ZnInGaS4 (I-4): theory against experiment

Lattice constant c
- calculated, HSE06: 11.1 Å
- calculated, r²SCAN: 10.8 Å
- measured: 10.5 Å (defect chalcopyrite)

Lattice constant a
- calculated, r²SCAN: 5.398 Å
- calculated, HSE06: 5.354 Å
- measured: 5.3 Å (defect chalcopyrite)